First-principles data

PBEsol run on CdZnSeTe (I2_12_12_1), point defect Bi_Se (site 2 of 2), 1 of 8 replaced (remark: doubtful) finished: substitution energy = 2.13 eV
HSE06 run on Hf2CrSi2 (P4/mbm) finished: ΔE_f = -0.50 eV per atom
TPSS run on ZnAl4O7 (C2/c), point defect Vac_Al (q = 0) (site 2 of 2), 48 atoms/cell (remark: doubtful) finished: total magnetic moment per cell = 1 Bohr magnetons, maximum site-projected spin moment = 0.630 Bohr magnetons
PBEsol+DMFT run on CaRu4Ge6 (001) (I-42m), 9.1 Å slab finished: largest persistent d-electron local moment in the paramagnet = 0.113 Bohr magnetons, maximum instantaneous local moment of a d shell = 1.451 Bohr magnetons, quasiparticle mass enhancement = 1.110